Al2O3/In0.5Ga0.5As(001) stack (cation-terminated substrate), O atom (bonded to 1 Si at 1.70 Å, 1 Al at 1.88 Å and 1 In at 2.36 Å; bonded to the added Si; 0.4 Å into the amorphous Al2O3 from the interface) at a Ga dangling bond (backed by two As and one O) with Si in place of the Ga (charge 0; 0.2 Å into the In0.5Ga0.5As from the interface) in a stack by HSE06 ΔSCF (remark: atoms' shifts narrowly missed their lab check; one small model of the interface; the alloy is an ordered stand-in) => O 1s binding energy shift with respect to the same atom without the defect 0.54 eV